Σ59 (553)[1-10] symmetric tilt grain boundary in bcc W | r2SCAN | min. W-W interatomic distance, d_min: 2.45 Å